Simulation summary

crystal	symmetry	system	expt.	method	remark	result
Zn2SnGeN4	Pc	+2% uniaxial strain along [100]	-	LDA	-	calculated smallest direct gap 0.899 eV
ZnCd2Se3	I-4m2	+1% biaxial strain in the (001) plane	-	PET-OMat-S (machine-learned potential)	-	elastic strain energy 0.856 meV atom⁻¹; avg. in-plane stress (+ = tension) 0.484 GPa
Ac3Ge	P6_3/mmc	-	-	r²SCAN	-	formation energy per atom -0.20 eV atom⁻¹
AlSb	-	-2% uniaxial strain along [111]	-	GGA-PBE	-	minimum optical phonon frequency ω_min at the Γ point (imaginary modes negative) 306.9 cm^-1
thortveitite-type V2Zn2O7	-	+3% biaxial strain in the (010) plane, other dimensions held	-	GGA-PBEsol	-	avg. NN distance rNN 1.782 Å; shortest bond length from Zn to its first coordination sphere 2.034 Å; distance from Zn to its farthest first-shell neighbor 2.377 Å
Zn2HgBeTe4	C2	+2.4% biaxial strain in the (001) plane	-	GGA-PBEsol	-	lattice parameter along the a axis 8.754 Å; b 25.02 Å; c lattice constant 6.066 Å; mass per unit volume 6.137 g/cm^3; avg. NN distance rNN 2.613 Å; shortest bond length from Hg to its first coordination sphere 2.799 Å
PbAg2SiO4	Pmmm	-	-	PBE+D3(BJ)	-	cell volume per atom 12.7 Å³/atom
TiSiO4	P-6m2	+2% uniaxial strain along [1-100]	-	HSEsol	-	calculated VBM–CBM gap 5.70 eV
CdSn2SeTe2	P3m1	-	-	r²SCAN	doubtful	DOS near EF (about ±0.2 eV) 0.048 states/eV per atom
YTaO4	Cmmm	-	YTaO4 (M fergusonite (monoclinic)): highest zone-centre phonon = 825 cm⁻¹ (Raman-active modes only, Raman spectroscopy)	GGA-PBEsol	without LO-TO splitting	highest phonon wavenumber at q = 0 (without LO–TO splitting) 803 cm^-1
SnPtSe4	-	sheet	-	r²SCAN	-	calculated smallest direct gap 1.501 eV
NbP	I4_1md	+1.5% biaxial strain in the (100) plane	-	GGA-PBEsol	-	elastic strain energy 6.409 meV atom⁻¹; avg. in-plane stress (+ = tension) 4.434 GPa